Within LAK, Fe substituting for Si (site 4 of 4) in TiSiC2 (P3m1) (1 in 12) (remark: doubtful: it includes the strain energy of another functional's geometry) is found to have a substitution energy of 2.81 eV.

Within PET-OMAD-S (machine-learned potential), B_Al (site 1 of 2) in dhcp aluminium (#194) (under +2% of biaxial strain in the (0001) plane, 1 in 36) is found to have a substitution energy of 1.83 eV.